Computed values

[LAK with a full core hole on r2SCAN geometries] am-InGaZnO₄, O atom (neighbours Ga at 1.85 Å (which has 4 O), Ga at 1.98 Å (5 O), In at 2.25 Å (5 O); 2.39 Å from the defect) at an O vacancy (charge +2; the missing O was bonded to 2 Ga and 1 Zn; nearest metals Zn at 2.1 Å, Ga at 2.4 Å, Zn at 2.9 Å, Ga at 2.9 Å and In at 3.1 Å), spectrum broadened by 1 eV, photon energies calibrated using the experimental ZnO peak (remark: such values missed their lab check; a learned potential made the glass): onset of the O K-edge absorption (where the cross-section reaches 0.25 Mb) = 531.87 eV, centroid of the O K-edge absorption (over 528 to 548 eV) = 538.25 eV, peak energy of the O K-edge absorption (1st of 3 peaks) = 533.4 eV, peak energy of the O K-edge absorption (2nd of 3 peaks) = 537.8 eV, peak energy of the O K-edge absorption (3rd of 3 peaks) = 542.9 eV